Computed values

Within DFT-LDA, polar orthorhombic Hf0.5Zr0.5O2 (Pca2₁) with N on 3.12% of anion sites, charge-compensated by vacancies on 1.56% of O sites ((001) film, +2% biaxial strain, one Hf16Zr16O61N2 SQS) (remark: not checked against measurements) is found to have a tr(ε^S)/3 (static, relative) of 24.6, an out-of-plane static dielectric constant at fixed strain of 24.8, a ⟨ε∞⟩ of 5.42, a static k value along the long a-axis at fixed strain of 21.8, a b-axis static k value at fixed strain of 27.2 and an ε33^S (static, polar axis c) of 24.8.